DFT results

Within r²SCAN, osmium boride (Os2B3) (No. 194) is found to have an elastic stiffness coefficient c33 of 939.0 GPa, an elastic stiffness coefficient c44 of 226.1 GPa, a Poisson's ratio from the Hill-averaged bulk and shear moduli of 0.247, a polycrystalline longitudinal sound velocity of 6.760 km/s, a transverse elastic wave velocity in the polycrystal of 3.919 km/s and a θD from elastic constants of 609.1 K.
the V-Ag-Ga compound VAgGa (No. 129) was studied in GGA-PBEsol, where its elastic stiffness coefficient c33 equals 179.4 GPa, its elastic stiffness coefficient c44 equals 71.64 GPa, its ħω_p (directional average) equals 4.440 eV, its ab-plane unscreened plasma frequency equals 5.325 eV, its intraband plasma energy for polarisation parallel to the c axis equals 1.557 eV and its direction-averaged ρλ equals 13.58 10⁻¹⁶ Ω m².
Within HSE, the La-Y-Al compound LaYAl2 (No. 123) is found to have an elastic stiffness coefficient c33 of 91.30 GPa, an elastic stiffness coefficient c44 of 61.76 GPa and a Poisson's ratio from the Hill-averaged bulk and shear moduli of 0.229.
Li2SrPbP2 (P-3m1) was studied in GGA-PBEsol, where its elastic stiffness coefficient c33 equals 58.20 GPa, its elastic stiffness coefficient c44 equals 41.01 GPa, its optical transition energy (median) equals 2.309 eV, its Poisson's ratio from the Hill-averaged bulk and shear moduli equals 0.227, its polycrystalline longitudinal sound velocity equals 4.362 km/s and its transverse elastic wave velocity in the polycrystal equals 2.591 km/s.
yttrium ruthenium antimonide (YRu2Sb2) (No. 139) was studied in HSE, where its elastic stiffness coefficient c33 equals 220.4 GPa, its elastic stiffness coefficient c44 equals 46.03 GPa, its Poisson's ratio from the Hill-averaged bulk and shear moduli equals 0.323, its polycrystalline longitudinal sound velocity equals 4.930 km/s, its transverse elastic wave velocity in the polycrystal equals 2.524 km/s and its θD from elastic constants equals 306.9 K.
the Ba-Cd-Sn compound BaCdSn (No. 194) was studied in GGA-PBEsol, where its elastic stiffness coefficient c33 equals 29.48 GPa, its elastic stiffness coefficient c44 equals 26.52 GPa, its Poisson's ratio from the Hill-averaged bulk and shear moduli equals 0.221, its polycrystalline longitudinal sound velocity equals 3.232 km/s, its transverse elastic wave velocity in the polycrystal equals 1.935 km/s and its θD from elastic constants equals 199.4 K.
Within GGA-PBEsol, MoWCaSrO8 (No. 82) is found to have an elastic stiffness coefficient c33 of 113.5 GPa, an elastic stiffness coefficient c44 of 30.94 GPa, a Poisson's ratio from the Hill-averaged bulk and shear moduli of 0.307, a polycrystalline longitudinal sound velocity of 4.705 km/s, a transverse elastic wave velocity in the polycrystal of 2.482 km/s and a θD from elastic constants of 346.3 K.
Within GGA-PBEsol, CaZnSi (P4/nmm) is found to have an elastic stiffness coefficient c33 of 103.6 GPa, an elastic stiffness coefficient c44 of 41.90 GPa, a ħω_p (directional average) of 2.584 eV, an ab-plane unscreened plasma frequency of 3.029 eV, an intraband plasma energy for polarisation parallel to the c axis of 1.299 eV and a direction-averaged ρλ of 37.84 10⁻¹⁶ Ω m².
WTa2SiC4 (No. 156) was studied in GGA-PBEsol, where its elastic stiffness coefficient c33 equals 403.6 GPa, its elastic stiffness coefficient c44 equals 48.32 GPa, its Poisson's ratio from the Hill-averaged bulk and shear moduli equals 0.370, its polycrystalline longitudinal sound velocity equals 5.543 km/s, its transverse elastic wave velocity in the polycrystal equals 2.515 km/s and its θD from elastic constants equals 362.0 K.
the Mg-Zr-Ga compound Mg2Zr2Ga (No. 139) was studied in GGA-PBEsol, where its elastic stiffness coefficient c33 equals 112.1 GPa, its elastic stiffness coefficient c44 equals 60.21 GPa, its Poisson's ratio from the Hill-averaged bulk and shear moduli equals 0.286, its polycrystalline longitudinal sound velocity equals 4.891 km/s, its transverse elastic wave velocity in the polycrystal equals 2.678 km/s and its θD from elastic constants equals 325.1 K.
calcium oxide (CaO) (No. 194) was studied in r²SCAN, where its elastic stiffness coefficient c33 equals 209.8 GPa, its elastic stiffness coefficient c44 equals 62.86 GPa and its Poisson's ratio from the Hill-averaged bulk and shear moduli equals 0.331. Measurements on CaO (lime, Fm-3m) find a Poisson's ratio of 0.21.
Within rVV10, Ti3SSe5 (No. 156) is found to have an elastic stiffness coefficient c33 of 43.95 GPa, an elastic stiffness coefficient c44 of 13.07 GPa and a Poisson's ratio from the Hill-averaged bulk and shear moduli of 0.251.
barium lanthanum copper germanide (BaLaCu2Ge2) (No. 164) was studied in GGA-PBEsol, where its elastic stiffness coefficient c33 equals 86.63 GPa, its elastic stiffness coefficient c44 equals 30.23 GPa, its ħω_p (directional average) equals 3.256 eV, its ab-plane unscreened plasma frequency equals 3.862 eV, its intraband plasma energy for polarisation parallel to the c axis equals 1.405 eV and its direction-averaged ρλ equals 22.19 10⁻¹⁶ Ω m².
Within HSE03, the Ta-Mo compound Ta5Mo (No. 164) is found to have an elastic stiffness coefficient c33 of 308.8 GPa, an elastic stiffness coefficient c44 of 86.42 GPa, a Poisson's ratio from the Hill-averaged bulk and shear moduli of 0.347, a polycrystalline longitudinal sound velocity of 4.452 km/s, a transverse elastic wave velocity in the polycrystal of 2.155 km/s and a θD from elastic constants of 277.1 K.
Within r²SCAN, scandium aluminum nitride (ScAlN2) (No. 129) is found to have an elastic stiffness coefficient c33 of 439.3 GPa, an elastic stiffness coefficient c44 of 207.3 GPa, a Poisson's ratio from the Hill-averaged bulk and shear moduli of 0.190, a polycrystalline longitudinal sound velocity of 10.55 km/s, a transverse elastic wave velocity in the polycrystal of 6.522 km/s and a θD from elastic constants of 993.4 K.
sodium thorium antimonide (Na2ThSb2) (No. 164) was studied in GGA-PBEsol, where its elastic stiffness coefficient c33 equals 49.10 GPa, its elastic stiffness coefficient c44 equals 21.05 GPa, its Poisson's ratio from the Hill-averaged bulk and shear moduli equals 0.270, its polycrystalline longitudinal sound velocity equals 3.381 km/s, its transverse elastic wave velocity in the polycrystal equals 1.897 km/s and its θD from elastic constants equals 200.2 K.
barium rhodium antimonide (BaRh2Sb2) (No. 139) was studied in GGA-PBEsol, where its elastic stiffness coefficient c33 equals 70.19 GPa, its elastic stiffness coefficient c44 equals 34.62 GPa, its Poisson's ratio from the Hill-averaged bulk and shear moduli equals 0.320, its polycrystalline longitudinal sound velocity equals 3.589 km/s, its transverse elastic wave velocity in the polycrystal equals 1.845 km/s and its θD from elastic constants equals 213.4 K.
Within GGA-PBEsol, Au2Cu2SnSb (I4mm) is found to have an elastic stiffness coefficient c33 of 166.2 GPa, an elastic stiffness coefficient c44 of 29.80 GPa, a Poisson's ratio from the Hill-averaged bulk and shear moduli of 0.372, a polycrystalline longitudinal sound velocity of 3.583 km/s, a transverse elastic wave velocity in the polycrystal of 1.619 km/s and a θD from elastic constants of 207.3 K.
titanium rhodium germanide (TiRhGe) (No. 189) was studied in GGA-PBEsol, where its elastic stiffness coefficient c33 equals 245.5 GPa, its elastic stiffness coefficient c44 equals 80.13 GPa, its Poisson's ratio from the Hill-averaged bulk and shear moduli equals 0.335, its polycrystalline longitudinal sound velocity equals 5.888 km/s, its transverse elastic wave velocity in the polycrystal equals 2.934 km/s and its θD from elastic constants equals 399.1 K.
Within GGA-PBEsol, MgAgBi (P4/nmm) is found to have an elastic stiffness coefficient c33 of 81.70 GPa, an elastic stiffness coefficient c44 of 4.02 GPa, a Poisson's ratio from the Hill-averaged bulk and shear moduli of 0.417, a polycrystalline longitudinal sound velocity of 2.860 km/s, a transverse elastic wave velocity in the polycrystal of 1.077 km/s and a θD from elastic constants of 127.7 K.
W3SSe5 (No. 156) was studied in r2SCAN+rVV10, where its elastic stiffness coefficient c33 equals 41.96 GPa, its elastic stiffness coefficient c44 equals 9.97 GPa and its Poisson's ratio from the Hill-averaged bulk and shear moduli equals 0.238.
Within GGA-PBEsol, the Ti-Ta-In compound TiTaIn2 (No. 123) is found to have an elastic stiffness coefficient c33 of 180.5 GPa, an elastic stiffness coefficient c44 of 85.00 GPa, a Poisson's ratio from the Hill-averaged bulk and shear moduli of 0.301, a polycrystalline longitudinal sound velocity of 4.510 km/s, a transverse elastic wave velocity in the polycrystal of 2.408 km/s and a θD from elastic constants of 302.0 K.
Within rVV10, SnHfS3Te (No. 156) is found to have an elastic stiffness coefficient c33 of 35.14 GPa, an elastic stiffness coefficient c44 of 4.39 GPa and a Poisson's ratio from the Hill-averaged bulk and shear moduli of 0.319.
Within GGA-PBEsol, the Y-Zr-Al compound YZr2Al (No. 123) is found to have an elastic stiffness coefficient c33 of 123.3 GPa, an elastic stiffness coefficient c44 of 57.85 GPa, a ħω_p (directional average) of 2.640 eV, an ab-plane unscreened plasma frequency of 2.319 eV, an intraband plasma energy for polarisation parallel to the c axis of 3.187 eV and a direction-averaged ρλ of 28.66 10⁻¹⁶ Ω m².